r2SCAN run on B4Co6HfSc (P6/mmm, #191) finished: rigidity modulus = 149.2 GPa, modulus of elasticity = 371 GPa
r²SCAN+rVV10 run on HgAu2SnTe4 (Pc) finished: rigidity modulus = 7 GPa, modulus of elasticity = 19 GPa
PBE run on CePt2 (Fd-3m) finished: rigidity modulus = 73.5 GPa, modulus of elasticity = 190 GPa
PBE run on FeSi3Zr (Cmmm, #65) finished: rigidity modulus = 77 GPa, modulus of elasticity = 196 GPa